compound  system  functional  remark  result
conversion of adsorbed CH2C(CH)O and adsorbed oxygen into adsorbed CH2C(C)O and adsorbed OH on Ru(0001)  -  RPBE//rev-vdW-DF2  not checked against measurements  reaction energy for separately adsorbed reactants and products 0.45 eV
InGaZnO4 quenched into the amorphous state at 270 K ps⁻¹  In atom (bonded to 5 O; 3.79 Å from the defect) at interstitial H (charge -1; as a hydroxyl; nearest metals Ga at 2.5 Å, Zn at 2.6 Å, Ga at 2.6 Å, In at 2.8 Å and Ga at 3.0 Å)  HSE06 on r²SCAN geometries  such values missed their lab check, which had only other elements; a learned potential made the glass; metals trap two of the electrons, and in HSE06 such forms are almost never as stable as charge +1; includes a lasting rearrangement of the glass  C_Q (e²qQ/h) of ¹¹⁵In 414 MHz
gaseous Ni(PF3)  name: (trifluorophosphine)nickel  ωB97M-V//ωB97X-D3(BJ)  -  positive-ion energy change on relaxing from the neutral's geometry -0.66 eV; ΔE for anion relaxation from the neutral equilibrium structure -0.12 eV
a-In–Ga–Zn–O with cation ratio In:Ga:Zn = 1:1:4  O atom (bonded to 1 In and 3 Zn; 3.34 Å from the defect) at an O vacancy holding one H (charge -1; as H on metal; the missing O was bonded to 1 Ga and 2 Zn; nearest metals Zn at 1.6 Å, Zn at 1.7 Å, Zn at 2.1 Å, Zn at 2.2 Å and Zn at 3.3 Å)  HSE06 on r²SCAN geometries  such values missed their lab check; a learned potential made the glass; it may ionize in a larger cell; metals trap two of the electrons, and in HSE06 such forms are almost never as stable as charge +1; includes a lasting rearrangement of the glass  ¹⁷O quadrupole coupling constant (C_Q) 2.52 MHz